Calculated properties

LiMgInO3 [Imm2], (010) surface, 6.4 Å film by SCAN → ionization potential 5.61 eV
Sb₃AsS₆ [P2₁/m, No. 11], atomically thin sheet, 2-layer by LDA → ionization potential 5.32 eV
InGaTe₃(100) [C2, No. 5], 12.8-Å-thick slab by HSE06 → ionization potential 5.11 eV
Mg2Cr2O7, (110) film, about 15 Å thick (on the ordered crystal's own axes) by r2SCAN → ionization potential 5.22 eV
GdSI [Pmmn], sheet, 2 layers by HSE06+D3(BJ) → ionization potential 7.20 eV
YSI [Pmmn, No. 59], atomically thin sheet, 2-layer by r2SCAN+D3(BJ)-ATM+SOC → ionization potential 6.74 eV
ordered GeSb₂S₀.₅Te₃.₅ [Pm, No. 6], atomically thin sheet, 1-layer slab by MS1 (remark: doubtful) → ionization potential 5.55 eV
HPbOI [C2/m, No. 12], atomically thin sheet, 2-layer by HSE06 → ionization potential 6.22 eV
CsAlH₂(100) [Cmcm, No. 63], 14.8-Å-thick slab by HSE06 → ionization potential 2.44 eV
Pb2HgS3 [C2/m], (100) surface, 12.0 Å film by LDA → ionization potential 4.84 eV
CsPdCl3 [Ibam], (110) surface, 8.3 Å film by r2SCAN → ionization potential 5.88 eV
ordered Mg₀.₅Cd₀.₂₅Zn₀.₂₅O(100) [I4̄2m, No. 121], 4.7-Å-thick slab by r2SCAN+D3(BJ)-ATM → ionization potential 6.07 eV
RbGaPH [P3m1], (11-20) surface, 5.9 Å film by HISS → ionization potential 4.08 eV
Sc₂Bi₂Sb₂Te₉ [Cm, No. 8], atomically thin sheet, 1-layer slab by N12 → ionization potential 4.84 eV
Zn₂NBr(100) [Pna2₁, No. 33], 9.3-Å-thick slab by vdW-DF-cx → ionization potential 5.60 eV
LaYSc2O6 [Pmn21], (010) surface, 11.5 Å film by PBEsol → ionization potential 5.63 eV
Hf3S2SeTe3, sheet by HSE12 (remark: doubtful) → ionization potential 5.28 eV
HfSnS₄, P-for-S substitution (next to 1 Hf and 2 Sn) in a sheet, with 12.5% phosphorus by HSE06 (remark: doubtful) → ionization potential 6.94 eV
Pb₃SnSSe₃(010) [Cm, No. 8], 8.5-Å-thick slab by r2SCAN → ionization potential 4.66 eV
InAl3N4 [R3m], (11-20) surface, 6.4 Å film by HSE06 → ionization potential 5.98 eV
AcFBrI, sheet by HSE06 (remark: doubtful) → ionization potential 7.38 eV
CaPS₃ [R3̄, No. 148], atomically thin sheet, 4-layer by LDA → ionization potential 6.96 eV
Rb₂Cu₂HfTe₄(110) [C2/m, No. 12], 11.9-Å-thick slab by r2SCAN → ionization potential 4.26 eV
CdAlSbSe(112̄0) [R3m, No. 160], 19.5-Å-thick slab by PBEsol → ionization potential 5.08 eV